compound & system & method & remark & transition-state energy relative to the separately adsorbed reactants [eV] \\
\hline
reaction Ru(PhEt)(chd)* + O* → Ru(chd)* + cyclo[C(CH2CH3)(O)CHCHCHCHCH]* on Ru(0001) precovered with 7.5 O per nm² & 1.59 nm² cell, PhEt: ethylbenzene, chd: 1,3-cyclohexadiene & optB88-vdW//rev-vdW-DF2 & the same calculation in rev-vdW-DF2 missed its lab check on clean surfaces' barriers; only an estimate, as no saddle converged & 1.70 \\
Ir(CH$_{2}$CHCH$_{2}$)$_{3}$* + O* -> Ir(CH$_{2}$CHCH$_{2}$)$_{2}$* + CH$_{2}$CH(CH$_{2}$)O* on Ir (211) & - & rev-vdW-DF2 & this method missed its lab check; the path may rise further; a much lower path may exist; only an estimate, as no saddle converged; further bonds break past the saddle & 5.69 \\
CH$_{2}$CH(CH)O* + O* -> CH$_{2}$CH(C)O* + OH* on Mo (321) & - & optB88-vdW//rev-vdW-DF2 & the same calculation in rev-vdW-DF2 missed its lab check & 1.52 \\
Al(CH3)2* + RuF5* → Al(CH3)2F* + RuF4* step on the (100) surface of RuAl with Al termination & - & r2SCAN+rVV10//rev-vdW-DF2 & the same calculation in rev-vdW-DF2 missed its lab check; a lower minimum lies just before the saddle & 0.38 \\
the reaction IrH(PF3)4* + H* → Ir(PF3)4* + H2* on Al/Ir-terminated IrAl(110) & - & RPBE//rev-vdW-DF2 & only an estimate, as no saddle converged & 2.72 \\
reaction of adsorbed Ta(NH$_{2}$)Cl with adsorbed H to form adsorbed Ta(NH$_{2}$) and HCl on the N-terminated (10$\bar{1}$1) surface of ε-TaN & - & RPBE//rev-vdW-DF2 & freeing the products takes more than this barrier; only an estimate, as no saddle converged; a reactant or product has no intact minimum & 3.09 \\
reaction RhCl* + H* → Rh* + HCl* on Si-terminated MnP-type RhSi(011) (axes b < a < c) & - & RPBE//rev-vdW-DF2 & - & 1.24 \\
the reaction TiCl4* + Si* → TiCl3* + SiCl* on Si/Ti-terminated C54-TiSi2(131) (axes a < b < c) & - & optB88-vdW//rev-vdW-DF2 & the same calculation in rev-vdW-DF2 missed its lab check; the barrier may be too low, as DFT didn't follow the whole path & 0.89 \\